First-principles data

[PBEsol+D3(BJ)] rubidium magnesium antimonide (RbMg4Sb3) in P4/mmm: electron effective mass = 0.37 m_e
[MGGAC] potassium copper carbide (KCuC2) in P4/mmm: electron effective mass = 0.54 m_e
[DFT-PBEsol] Cd6SSeTe4 in Cm: electron effective mass = 0.10 m_e
[DFT (LDA)] gold bromide (AuBr3) in P21/c: electron effective mass = 0.93 m_e
[AM05] sodium silver iodide (NaAgI6) in P-1, +0.75% (001) biaxial strain (remark: doubtful: it relaxed to a cell whose proportions differ from the given one's by over 8%): electron effective mass = 0.85 m_e
[hybrid DFT (HSE06)] sodium barium tantalum oxide (NaBa4Ta3O12) in Im-3m: electron effective mass = 0.77 m_e
[DFT-PBEsol] ordered Hg0.2Zn0.8Te in R3m, +1% uniaxial deformation along [0001]: electron effective mass = 0.05 m_e
[DFT (r2SCAN)] ordered Cs0.75Na0.25Se in Immm, lattice fixed to that of Cs3NaTe4: electron effective mass = 0.55 m_e
[GFN1-xTB (tight binding)] tungsten sulfide (WS2) in P-6m2 (remark: doubtful: it relaxed to a cell whose proportions differ from the given one's by over 8%): electron effective mass = 0.60 m_e
[DFT (LDA)] C12H10Cl2HgN2O4 in P-1, -3% biaxial strain in the (001) plane: electron effective mass = 4.38 m_e
[hybrid DFT (HSE06)] BrCl5Cs2Sn in I4mm, lattice fixed to that of Cs2GeCl5Br: electron effective mass = 0.55 m_e
[DFT-PBEsol] rubidium sodium manganese hydride (RbNaMnH6) in F-43m: electron effective mass = 2.32 m_e
[GLLB-SC] C12H14Cl4N4O2Pt in P-1, at 1.5 GPa: electron effective mass = 3.27 m_e
[DFT (LDA)] thortveitite-type Ge2In2O7: electron effective mass = 0.24 m_e
[DFT-PBEsol] ordered Mg0.4Zn0.6O in Imm2, -3% (001) biaxial strain: electron effective mass = 0.24 m_e
[DFT (r2SCAN)] magnesium titanium oxide (MgTiO3) in Cmcm, lattice fixed to that of MgSiO3: electron effective mass = 0.97 m_e
[DFT (LDA)] cesium aluminum sulfide (CsAlS2) in C2/c, -2.25% uniaxial deformation along [010]: electron effective mass = 0.31 m_e
[optB88-vdW+SOC] CrGe2 in P6222 (remark: doubtful: the gap is so narrow that the bands may be inverted): electron effective mass = 2.32 m_e
[rVV10] CTe2 in Pbcn, -2.4% (001) biaxial strain (remark: doubtful: the gap is so narrow that the bands may be inverted): electron effective mass = 0.53 m_e
[hybrid DFT (HSE06)] Cs2KYBr6 in Fm-3m, +1.2% biaxial strain in the (001) plane (remark: doubtful: two programs disagree under PBEsol): electron effective mass = 0.38 m_e
[AM05] AsBaO3 in Fm-3m: electron effective mass = 0.26 m_e
[WC] ClHgI3In2Pb in P-1, P1 ordering, 47% unlike pairs: electron effective mass = 0.28 m_e
[DFT-PBEsol] 21R-CSi, at 4 GPa: electron effective mass = 0.50 m_e [experiment: CSi (phase not stated) at ambient pressure: electron mass 0.6 m_e]
[r2SCAN+rVV10] Co2ClI5 in Amm2: electron effective mass = 0.64 m_e